r²SCAN + T-matrix and Boltzmann transport predicts that In-site Sn in c-In2O3 (In position of site symmetry S6, defect charge +1, defect density 1E20/cm³, electron-phonon scattering not included) (remark: this method missed its lab check on dopants that give free carriers) has a mean phonon-defect scattering rate τ⁻¹ at 0.5 THz from the mass perturbation VM alone of 1.8e-05 ns⁻¹, a mean phonon-defect scattering rate τ⁻¹ at 1 THz from the mass perturbation VM alone of 0.00030 ns⁻¹, a mean phonon-defect scattering rate τ⁻¹ at 1.5 THz from the mass perturbation VM alone of 0.0017 ns⁻¹, a mean phonon-defect scattering rate τ⁻¹ at 2 THz from the mass perturbation VM alone of 0.0068 ns⁻¹, a mean phonon-defect scattering rate τ⁻¹ at 3 THz from the mass perturbation VM alone of 0.12 ns⁻¹ and a mean phonon-defect scattering rate τ⁻¹ at 4 THz from the mass perturbation VM alone of 0.11 ns⁻¹.
PBEsol (partly with r²SCAN force constants) + T-matrix and Boltzmann transport predicts that Si-site Mg in 4H-SiC (4H, Si(k) site, q = -2, defect concentration 1×10²⁰ cm⁻³, free-carrier scattering neglected) (remark: the same calculation in r2SCAN missed its lab check on dopants that give free carriers) has a mean phonon-defect scattering rate τ⁻¹ at 2 THz from the mass perturbation VM alone of 0.0015 ns⁻¹, a mean phonon-defect scattering rate τ⁻¹ at 3 THz from the mass perturbation VM alone of 0.0078 ns⁻¹, a mean phonon-defect scattering rate τ⁻¹ at 4 THz from the mass perturbation VM alone of 0.026 ns⁻¹, a mean phonon-defect scattering rate τ⁻¹ at 6 THz from the mass perturbation VM alone of 0.16 ns⁻¹, a mean phonon-defect scattering rate τ⁻¹ at 8 THz from the mass perturbation VM alone of 1.0 ns⁻¹ and a mean phonon-defect scattering rate τ⁻¹ at 12 THz from the mass perturbation VM alone of 4.0 ns⁻¹.
HSE06 (partly with r²SCAN force constants) + T-matrix and Boltzmann transport predicts that Mg-site Ni in MgO (1E20 defects/cc, defect charge +2, free-carrier scattering off) (remark: the same calculation in r2SCAN missed its lab check on dopants that give free carriers) has a mean phonon-defect scattering rate τ⁻¹ at 2 THz from the mass perturbation VM alone of 0.22 ns⁻¹, a mean phonon-defect scattering rate τ⁻¹ at 3 THz from the mass perturbation VM alone of 1.5 ns⁻¹, a mean phonon-defect scattering rate τ⁻¹ at 4 THz from the mass perturbation VM alone of 8.1 ns⁻¹, a mean phonon-defect scattering rate τ⁻¹ at 6 THz from the mass perturbation VM alone of 150 ns⁻¹, a mean phonon-defect scattering rate τ⁻¹ at 8 THz from the mass perturbation VM alone of 40 ns⁻¹ and a mean phonon-defect scattering rate τ⁻¹ at 12 THz from the mass perturbation VM alone of 18 ns⁻¹.
r²SCAN + T-matrix and Boltzmann transport gives Y on In's site in ZnInGaO4 in R3m (ordered model, neutral, 1e20 defects/cm³) (remark: this method missed its lab check; the real, disordered material conducts heat much less well) a mean phonon-defect scattering rate τ⁻¹ at 0.5 THz from the mass perturbation VM alone of 0.00078 ns⁻¹, a mean phonon-defect scattering rate τ⁻¹ at 1 THz from the mass perturbation VM alone of 0.012 ns⁻¹, a mean phonon-defect scattering rate τ⁻¹ at 1.5 THz from the mass perturbation VM alone of 0.067 ns⁻¹, a mean phonon-defect scattering rate τ⁻¹ at 2 THz from the mass perturbation VM alone of 0.19 ns⁻¹, a mean phonon-defect scattering rate τ⁻¹ at 3 THz from the mass perturbation VM alone of 11 ns⁻¹ and a mean phonon-defect scattering rate τ⁻¹ at 4 THz from the mass perturbation VM alone of 4.8 ns⁻¹.
r²SCAN + T-matrix and Boltzmann transport gives P on O's site in wurtzite ZnO in P63mc (charge -1, no free-carrier scattering, 1e20 defects/cm³) (remark: this method missed its lab check on dopants that give free carriers; the change in the bonds probably reaches beyond the atoms calculated; the longest shear waves are probably too slow) a mean phonon-defect scattering rate τ⁻¹ at 0.5 THz from the mass perturbation VM alone of 0.00063 ns⁻¹ and a mean phonon-defect scattering rate τ⁻¹ at 1 THz from the mass perturbation VM alone of 0.0092 ns⁻¹.
r²SCAN + T-matrix and Boltzmann transport predicts that Be-site Cr in wurtzite BeO (1 × 10^20 defects per cm^3, each with charge -1 and 5 unpaired electrons, no phonon scattering by free carriers) (remark: this method missed its lab check on dopants that give free carriers; leaves out scattering by the defect's spin or reorientation) has a mean phonon-defect scattering rate τ⁻¹ at 3 THz from the mass perturbation VM alone of 1.6 ns⁻¹, a mean phonon-defect scattering rate τ⁻¹ at 4 THz from the mass perturbation VM alone of 7.4 ns⁻¹, a mean phonon-defect scattering rate τ⁻¹ at 6 THz from the mass perturbation VM alone of 150 ns⁻¹, a mean phonon-defect scattering rate τ⁻¹ at 8 THz from the mass perturbation VM alone of 170 ns⁻¹, a mean phonon-defect scattering rate τ⁻¹ at 12 THz from the mass perturbation VM alone of 53 ns⁻¹ and a mean phonon-defect scattering rate τ⁻¹ at 16 THz from the mass perturbation VM alone of 69 ns⁻¹.
r²SCAN + T-matrix and Boltzmann transport predicts that Ga-site Zn in GaSb (1E20 defects/cc, defect charge -1, free-carrier scattering off) (remark: this method missed its lab check on dopants that give free carriers) has a mean phonon-defect scattering rate τ⁻¹ at 0.5 THz from the mass perturbation VM alone of 7.4e-05 ns⁻¹, a mean phonon-defect scattering rate τ⁻¹ at 1 THz from the mass perturbation VM alone of 0.0018 ns⁻¹, a mean phonon-defect scattering rate τ⁻¹ at 1.5 THz from the mass perturbation VM alone of 0.029 ns⁻¹, a mean phonon-defect scattering rate τ⁻¹ at 2 THz from the mass perturbation VM alone of 0.095 ns⁻¹ and a mean phonon-defect scattering rate τ⁻¹ at 3 THz from the mass perturbation VM alone of 0.010 ns⁻¹.
HSE06 (partly with r²SCAN force constants) + T-matrix and Boltzmann transport gives P-site Sb in zinc-blende AlP (charge state 0, 1×10²⁰ defects per cm³) (remark: the same calculation in r2SCAN missed its lab check) a mean phonon-defect scattering rate τ⁻¹ at 1 THz from the mass perturbation VM alone of 0.46 ns⁻¹, a mean phonon-defect scattering rate τ⁻¹ at 1.5 THz from the mass perturbation VM alone of 3.4 ns⁻¹, a mean phonon-defect scattering rate τ⁻¹ at 2 THz from the mass perturbation VM alone of 20 ns⁻¹, a mean phonon-defect scattering rate τ⁻¹ at 3 THz from the mass perturbation VM alone of 210 ns⁻¹, a mean phonon-defect scattering rate τ⁻¹ at 4 THz from the mass perturbation VM alone of 72 ns⁻¹ and a mean phonon-defect scattering rate τ⁻¹ at 6 THz from the mass perturbation VM alone of 50 ns⁻¹.
r²SCAN + T-matrix and Boltzmann transport gives As-site Sb in AlAs (charge state 0, 1×10²⁰ defects per cm³) (remark: this method missed its lab check) a mean phonon-defect scattering rate τ⁻¹ at 0.5 THz from the mass perturbation VM alone of 0.0063 ns⁻¹, a mean phonon-defect scattering rate τ⁻¹ at 1 THz from the mass perturbation VM alone of 0.12 ns⁻¹, a mean phonon-defect scattering rate τ⁻¹ at 1.5 THz from the mass perturbation VM alone of 0.93 ns⁻¹, a mean phonon-defect scattering rate τ⁻¹ at 2 THz from the mass perturbation VM alone of 6.1 ns⁻¹, a mean phonon-defect scattering rate τ⁻¹ at 3 THz from the mass perturbation VM alone of 26 ns⁻¹ and a mean phonon-defect scattering rate τ⁻¹ at 4 THz from the mass perturbation VM alone of 16 ns⁻¹.
HSE06 (partly with r²SCAN force constants) + T-matrix and Boltzmann transport gives O-site N in β-Ga2O3 (3-fold O site (2 tetrahedral Ga neighbors), q = 0, 1 unpaired e⁻, defect density 1e20 cm^-3) (remark: the same calculation in r2SCAN missed its lab check; leaves out scattering by the defect's spin or reorientation; the longest shear waves are probably too slow) a mean phonon-defect scattering rate τ⁻¹ at 1 THz from the mass perturbation VM alone of 5.9e-05 ns⁻¹.
r²SCAN + T-matrix and Boltzmann transport predicts that P-site N in GaP (charge state 0, 1×10²⁰ defects per cm³) (remark: this method missed its lab check) has a mean phonon-defect scattering rate τ⁻¹ at 0.5 THz from the mass perturbation VM alone of 0.00053 ns⁻¹, a mean phonon-defect scattering rate τ⁻¹ at 1 THz from the mass perturbation VM alone of 0.0089 ns⁻¹, a mean phonon-defect scattering rate τ⁻¹ at 1.5 THz from the mass perturbation VM alone of 0.050 ns⁻¹, a mean phonon-defect scattering rate τ⁻¹ at 2 THz from the mass perturbation VM alone of 0.19 ns⁻¹ and a mean phonon-defect scattering rate τ⁻¹ at 3 THz from the mass perturbation VM alone of 1.8 ns⁻¹.
HSE06 (partly with r²SCAN force constants) + T-matrix and Boltzmann transport predicts that Co on Al's site in α-Al2O3 in R-3c (neutral, 1e20 defects/cm³) (remark: the same calculation in r2SCAN missed its lab check) has a mean phonon-defect scattering rate τ⁻¹ at 2 THz from the mass perturbation VM alone of 0.12 ns⁻¹, a mean phonon-defect scattering rate τ⁻¹ at 3 THz from the mass perturbation VM alone of 0.73 ns⁻¹, a mean phonon-defect scattering rate τ⁻¹ at 4 THz from the mass perturbation VM alone of 3.3 ns⁻¹, a mean phonon-defect scattering rate τ⁻¹ at 6 THz from the mass perturbation VM alone of 58 ns⁻¹, a mean phonon-defect scattering rate τ⁻¹ at 8 THz from the mass perturbation VM alone of 76 ns⁻¹ and a mean phonon-defect scattering rate τ⁻¹ at 12 THz from the mass perturbation VM alone of 34 ns⁻¹.
PBEsol (partly with r²SCAN force constants) + T-matrix and Boltzmann transport gives O-site F in rutile SnO2 (1E20 defects/cc, defect charge +1, free-carrier scattering off) (remark: the same calculation in r2SCAN missed its lab check on dopants that give free carriers) a mean phonon-defect scattering rate τ⁻¹ at 1.5 THz from the mass perturbation VM alone of 0.00053 ns⁻¹, a mean phonon-defect scattering rate τ⁻¹ at 2 THz from the mass perturbation VM alone of 0.0016 ns⁻¹, a mean phonon-defect scattering rate τ⁻¹ at 3 THz from the mass perturbation VM alone of 0.013 ns⁻¹, a mean phonon-defect scattering rate τ⁻¹ at 4 THz from the mass perturbation VM alone of 0.090 ns⁻¹, a mean phonon-defect scattering rate τ⁻¹ at 6 THz from the mass perturbation VM alone of 3.7 ns⁻¹ and a mean phonon-defect scattering rate τ⁻¹ at 8 THz from the mass perturbation VM alone of 1.6 ns⁻¹.
PBEsol (partly with r²SCAN force constants) + T-matrix and Boltzmann transport predicts that Ga on Si's site in beta-Si3N4 in P63/m (charge -1, no free-carrier scattering, 1e20 defects/cm³) (remark: the same calculation in r2SCAN missed its lab check on dopants that give free carriers; this method makes the pure crystal's conductivity far too high) has a mean phonon-defect scattering rate τ⁻¹ at 2 THz from the mass perturbation VM alone of 0.39 ns⁻¹, a mean phonon-defect scattering rate τ⁻¹ at 3 THz from the mass perturbation VM alone of 2.9 ns⁻¹, a mean phonon-defect scattering rate τ⁻¹ at 4 THz from the mass perturbation VM alone of 8.7 ns⁻¹, a mean phonon-defect scattering rate τ⁻¹ at 6 THz from the mass perturbation VM alone of 77 ns⁻¹, a mean phonon-defect scattering rate τ⁻¹ at 8 THz from the mass perturbation VM alone of 60 ns⁻¹ and a mean phonon-defect scattering rate τ⁻¹ at 12 THz from the mass perturbation VM alone of 46 ns⁻¹.
HSE06 (partly with r²SCAN force constants) + T-matrix and Boltzmann transport predicts that N-site As in c-BN (charge state 0, 1×10²⁰ defects per cm³) (remark: the same calculation in r2SCAN missed its lab check) has a mean phonon-defect scattering rate τ⁻¹ at 3 THz from the mass perturbation VM alone of 0.61 ns⁻¹, a mean phonon-defect scattering rate τ⁻¹ at 4 THz from the mass perturbation VM alone of 2.4 ns⁻¹, a mean phonon-defect scattering rate τ⁻¹ at 6 THz from the mass perturbation VM alone of 24 ns⁻¹, a mean phonon-defect scattering rate τ⁻¹ at 8 THz from the mass perturbation VM alone of 260 ns⁻¹, a mean phonon-defect scattering rate τ⁻¹ at 12 THz from the mass perturbation VM alone of 150 ns⁻¹ and a mean phonon-defect scattering rate τ⁻¹ at 16 THz from the mass perturbation VM alone of 72 ns⁻¹.
HSE06 (partly with r²SCAN force constants) + T-matrix and Boltzmann transport gives a substitutional Sc atom in cubic diamond (C) (1E20 defects/cc, defect charge +1, free-carrier scattering off) (remark: the same calculation in r2SCAN missed its lab check on dopants that give free carriers; rough, as its electronic state depends on the k-points) a mean phonon-defect scattering rate τ⁻¹ at 4 THz from the mass perturbation VM alone of 0.36 ns⁻¹, a mean phonon-defect scattering rate τ⁻¹ at 6 THz from the mass perturbation VM alone of 2.4 ns⁻¹, a mean phonon-defect scattering rate τ⁻¹ at 8 THz from the mass perturbation VM alone of 12 ns⁻¹, a mean phonon-defect scattering rate τ⁻¹ at 12 THz from the mass perturbation VM alone of 240 ns⁻¹, a mean phonon-defect scattering rate τ⁻¹ at 16 THz from the mass perturbation VM alone of 120 ns⁻¹ and a mean phonon-defect scattering rate τ⁻¹ at 24 THz from the mass perturbation VM alone of 71 ns⁻¹.
HSE06 (partly with r²SCAN force constants) + T-matrix and Boltzmann transport predicts that B-site La in zinc-blende BP (charge q = 0, with off-site relaxation of La, n_def = 1×10²⁰ cm⁻³) (remark: the same calculation in r2SCAN missed its lab check; from a small supercell, whose images affect the defect strongly; rough, as an atom is too loosely held to be harmonic; the force constants are rough) has a mean phonon-defect scattering rate τ⁻¹ at 1.5 THz from the mass perturbation VM alone of 0.73 ns⁻¹, a mean phonon-defect scattering rate τ⁻¹ at 2 THz from the mass perturbation VM alone of 2.9 ns⁻¹, a mean phonon-defect scattering rate τ⁻¹ at 3 THz from the mass perturbation VM alone of 35 ns⁻¹, a mean phonon-defect scattering rate τ⁻¹ at 4 THz from the mass perturbation VM alone of 540 ns⁻¹, a mean phonon-defect scattering rate τ⁻¹ at 6 THz from the mass perturbation VM alone of 100 ns⁻¹ and a mean phonon-defect scattering rate τ⁻¹ at 8 THz from the mass perturbation VM alone of 74 ns⁻¹.
PBEsol (partly with r²SCAN force constants) + T-matrix and Boltzmann transport predicts that C on Ge's site in zinc-blende GeSi in F-43m (ordered model, neutral, 1e20 defects/cm³) (remark: the same calculation in r2SCAN missed its lab check; the real, disordered material conducts heat much less well) has a mean phonon-defect scattering rate τ⁻¹ at 0.5 THz from the mass perturbation VM alone of 0.0081 ns⁻¹, a mean phonon-defect scattering rate τ⁻¹ at 1 THz from the mass perturbation VM alone of 0.13 ns⁻¹, a mean phonon-defect scattering rate τ⁻¹ at 1.5 THz from the mass perturbation VM alone of 0.67 ns⁻¹, a mean phonon-defect scattering rate τ⁻¹ at 2 THz from the mass perturbation VM alone of 2.5 ns⁻¹, a mean phonon-defect scattering rate τ⁻¹ at 3 THz from the mass perturbation VM alone of 26 ns⁻¹ and a mean phonon-defect scattering rate τ⁻¹ at 4 THz from the mass perturbation VM alone of 60 ns⁻¹.
r²SCAN + T-matrix and Boltzmann transport gives a substitutional Pb atom in Ge (charge state 0, 1×10²⁰ defects per cm³) (remark: this method missed its lab check) a mean phonon-defect scattering rate τ⁻¹ at 0.5 THz from the mass perturbation VM alone of 0.041 ns⁻¹, a mean phonon-defect scattering rate τ⁻¹ at 1 THz from the mass perturbation VM alone of 0.98 ns⁻¹, a mean phonon-defect scattering rate τ⁻¹ at 1.5 THz from the mass perturbation VM alone of 15 ns⁻¹, a mean phonon-defect scattering rate τ⁻¹ at 2 THz from the mass perturbation VM alone of 70 ns⁻¹, a mean phonon-defect scattering rate τ⁻¹ at 3 THz from the mass perturbation VM alone of 25 ns⁻¹ and a mean phonon-defect scattering rate τ⁻¹ at 4 THz from the mass perturbation VM alone of 11 ns⁻¹.
PBEsol (partly with r²SCAN force constants) + T-matrix and Boltzmann transport predicts that Al-site C in AlSb (1E20 defects/cc, defect charge +1, free-carrier scattering off) (remark: the same calculation in r2SCAN missed its lab check on dopants that give free carriers) has a mean phonon-defect scattering rate τ⁻¹ at 0.5 THz from the mass perturbation VM alone of 0.0013 ns⁻¹, a mean phonon-defect scattering rate τ⁻¹ at 1 THz from the mass perturbation VM alone of 0.026 ns⁻¹, a mean phonon-defect scattering rate τ⁻¹ at 1.5 THz from the mass perturbation VM alone of 0.35 ns⁻¹, a mean phonon-defect scattering rate τ⁻¹ at 2 THz from the mass perturbation VM alone of 1.5 ns⁻¹ and a mean phonon-defect scattering rate τ⁻¹ at 3 THz from the mass perturbation VM alone of 0.80 ns⁻¹.
HSE06 (partly with r²SCAN force constants) + T-matrix and Boltzmann transport gives Al-site As in AlN (defect charge -2, As in a relaxed off-site position, scattering by free carriers excluded, 1e20 defects per cm³) (remark: the same calculation in r2SCAN missed its lab check on dopants that give free carriers; from a small supercell, whose images affect the defect strongly) a mean phonon-defect scattering rate τ⁻¹ at 2 THz from the mass perturbation VM alone of 0.44 ns⁻¹, a mean phonon-defect scattering rate τ⁻¹ at 3 THz from the mass perturbation VM alone of 3.0 ns⁻¹, a mean phonon-defect scattering rate τ⁻¹ at 4 THz from the mass perturbation VM alone of 15 ns⁻¹, a mean phonon-defect scattering rate τ⁻¹ at 6 THz from the mass perturbation VM alone of 170 ns⁻¹, a mean phonon-defect scattering rate τ⁻¹ at 8 THz from the mass perturbation VM alone of 60 ns⁻¹ and a mean phonon-defect scattering rate τ⁻¹ at 12 THz from the mass perturbation VM alone of 56 ns⁻¹.
HSE06 (partly with r²SCAN force constants) + T-matrix and Boltzmann transport gives V on Si's site in diamond cubic Si in Fd-3m (charge -1, 2 unpaired electrons, no free-carrier scattering, 1e20 defects/cm³) (remark: the same calculation in r2SCAN missed its lab check on dopants that give free carriers; leaves out scattering by the defect's spin or reorientation; from a small supercell, whose images affect the defect strongly) a mean phonon-defect scattering rate τ⁻¹ at 1 THz from the mass perturbation VM alone of 0.018 ns⁻¹, a mean phonon-defect scattering rate τ⁻¹ at 1.5 THz from the mass perturbation VM alone of 0.10 ns⁻¹, a mean phonon-defect scattering rate τ⁻¹ at 2 THz from the mass perturbation VM alone of 0.39 ns⁻¹, a mean phonon-defect scattering rate τ⁻¹ at 3 THz from the mass perturbation VM alone of 4.7 ns⁻¹, a mean phonon-defect scattering rate τ⁻¹ at 4 THz from the mass perturbation VM alone of 29 ns⁻¹ and a mean phonon-defect scattering rate τ⁻¹ at 6 THz from the mass perturbation VM alone of 19 ns⁻¹.
r²SCAN + T-matrix and Boltzmann transport predicts that Cd on Zn's site in ZnTe in F-43m (neutral, 1e20 defects/cm³) (remark: this method missed its lab check; a lower structure may have been missed; this charge state may not be the stable one) has a mean phonon-defect scattering rate τ⁻¹ at 0.5 THz from the mass perturbation VM alone of 0.014 ns⁻¹, a mean phonon-defect scattering rate τ⁻¹ at 1 THz from the mass perturbation VM alone of 0.51 ns⁻¹, a mean phonon-defect scattering rate τ⁻¹ at 1.5 THz from the mass perturbation VM alone of 9.6 ns⁻¹ and a mean phonon-defect scattering rate τ⁻¹ at 2 THz from the mass perturbation VM alone of 7.1 ns⁻¹.
HSE06 (partly with r²SCAN force constants) + T-matrix and Boltzmann transport gives N-site As in GaN (charge state 0, 1×10²⁰ defects per cm³) (remark: the same calculation in r2SCAN missed its lab check) a mean phonon-defect scattering rate τ⁻¹ at 1 THz from the mass perturbation VM alone of 0.034 ns⁻¹, a mean phonon-defect scattering rate τ⁻¹ at 1.5 THz from the mass perturbation VM alone of 0.18 ns⁻¹, a mean phonon-defect scattering rate τ⁻¹ at 2 THz from the mass perturbation VM alone of 0.62 ns⁻¹, a mean phonon-defect scattering rate τ⁻¹ at 3 THz from the mass perturbation VM alone of 4.3 ns⁻¹, a mean phonon-defect scattering rate τ⁻¹ at 4 THz from the mass perturbation VM alone of 22 ns⁻¹ and a mean phonon-defect scattering rate τ⁻¹ at 6 THz from the mass perturbation VM alone of 12 ns⁻¹.